First-principles data

Within transition-state theory on r2SCAN+rVV10, the reaction O-H* + GeH4 → O-GeH3* + H2 (first ligand exchange) on α-cristobalite SiO2(101) with 4.9 single silanols per nm² (1.63 nm² cell) (remark: this method missed its lab check on barriers) is found to have a log10 of the rate constant (s⁻¹) for reaction from the adsorbed state at 300 °C of -4.8 and a log10 of the rate constant (s⁻¹) for reaction from the adsorbed state at 400 °C of -2.4. Within r2SCAN+rVV10, one Ne atom in amorphous HfAl2O5 (at one cell's bottleneck, in a ring of 3 Al, 1 Hf and 4 O atoms, centred 2.01 Å from the nearest atom of the undisturbed glass, closest contact Ne to O 2.18 Å) (remark: not checked against measurements; a learned potential made the glass; bonds of the glass change) is found to have a permeation energy barrier ΔE_perm (top of the easiest pathway through the glass, with the free gas as zero) of 2.34 eV, an energy barrier for diffusion along the easiest path through the glass (highest point minus lowest-energy site) of 2.15 eV and a zero-point vibrational energy correction to the permeation barrier height of 0.05 eV. An O atom (bonded to 1 In and 3 Zn; to 1 In and 2 Zn without the defect; 3.02 Å from the defect) at interstitial H (charge -1; as a hydroxyl; nearest metals Zn at 2.5 Å, Zn at 2.6 Å, Zn at 2.6 Å, Zn at 2.7 Å and In at 2.7 Å) in amorphous In-Zn-O with In:Zn = 1:5 was studied in LAK on r2SCAN geometries (remark: such values missed their lab check; a learned potential made the glass; it may ionize in a larger cell; metals trap two of the electrons, and in HSE06 such forms are almost never as stable as charge +1; includes a lasting rearrangement of the glass), where its C_Q(¹⁷O) equals 1.62 MHz. Within r²SCAN, the bcc Mo(001) / Cu-terminated θ-CuAl2(001) junction (sequence from the lowest layer up, 4:1 near-coincidence of surface cells, strains within 2.5%, 45° rotation between one crystal's close-packed rows and the next's) (remark: an idealized interface; a layer is distorted or partly rebuilt; a lower structure may exist) is found to have a minimum Mo–Al distance across the lower Mo/upper CuAl2 interface of 2.66 Å and a minimum Mo–Cu distance across the lower Mo/upper CuAl2 interface of 2.65 Å. Re-doped ZnO (P63mc, 2.78% of Zn sites substituted, 1.2×10²¹ cm⁻³) (periodic array of neutral dopants, undoped r2SCAN lattice, site symmetry 1, no SOC) was studied in r²SCAN (remark: not checked against measurements; another form is close in energy, and other methods may prefer it), where its net magnetisation per impurity atom equals 3 μB, its local spin moment m_Re equals 2.27 μB and its spin magnetic moment on the atoms coordinating Re equals 0.31 μB. Within LAK on r2SCAN geometries, an O atom (bonded to 4 In; 2.91 Å from the defect) at an O vacancy holding one H (charge +1; as H on metal; the missing O was bonded to 3 In and 1 Ga; nearest metals In at 2.0 Å, In at 2.4 Å, Ga at 2.5 Å, In at 2.6 Å and In at 2.8 Å) in amorphous In-Ga-O with In:Ga = 3:1 (remark: such values missed their lab check; a learned potential made the glass; includes a lasting rearrangement of the glass) is found to have a C_Q(¹⁷O) of 2.69 MHz. the aqueous cleavage of the Si-O bond of Si(OH)F2-OH by F⁻ with NH4⁺ (3 further explicit waters, etchant at 1 mol/L, its parts already together, associative path) was studied in PBE0-D3(BJ)/SMD//B3LYP-D4 (remark: this method missed its lab check; the change with temperature is unreliable), where its log10(k_Eyring/s⁻¹) per bond at 80 °C with 1 mol/L pre-associated etchant equals 5.4. Within harmonic transition-state theory on optB88-vdW//rev-vdW-DF2, IrH(CO)4(ads) → Ir(CO)4(ads) + H(ads) on Ir(111) at a CO precoverage of 5.8 nm⁻² (slab area 1.03 × 10⁻¹⁴ cm² per cell) (remark: the same calculation in rev-vdW-DF2 missed its lab check on clean surfaces' barriers; the layer rearranges into a higher form than its reference, and a lower one may exist; only an estimate, as no saddle converged; may be too fast, as any rise to the separated fragments isn't counted) is found to have a log10 γ (reaction probability per gas-phase collision with the surface, no blocking by the layer, 300 °C) of 0.0. Within PBEsol (partly with r2SCAN force constants) + T-matrix and Boltzmann transport, strontium on the gallium site in β-Ga2O3 (direction-averaged, octahedral Ga position, defect charge -1, carrier scattering of phonons omitted) (remark: the same calculation in r2SCAN missed its lab check on dopants that give free carriers; the defect's scattering is probably a little low) is found to have a number density of defects degrading the 300 K lattice thermal conductivity by 10% of 2.5e+19 per cm³ and a number density of defects degrading the 300 K lattice thermal conductivity by 50% of 5.1e+20 per cm³. the gas-phase dipolar dissociation e⁻ + Co(CO)(NO)(thf) → Co(CO)(NO)⁻ + THF⁺ + e⁻ (thf: tetrahydrofuran) was studied in B2GP-PLYP-D3(BJ)//ωB97X-D3(BJ) (remark: not checked against measurements), where its minimum energy thermochemically required for the reaction at 0 K equals 8.57 eV. Within PBE0-D3(BJ)//ωB97X-D3(BJ), the gas-phase ion-pair formation e⁻ + SeH(NHtBu) → Se(NHtBu)⁺ + H⁻ + e⁻ (remark: not checked against measurements) is found to have a minimum energy thermochemically required for the reaction at 0 K of 9.82 eV. gaseous As(NEt2)2(OH) (name: bis(diethylamino)(hydroxy)arsine) was studied in r2SCAN-D4//ωB97X-D3(BJ) (remark: not checked against measurements), where its IP_vert equals 7.21 eV and its AIE equals 6.88 eV.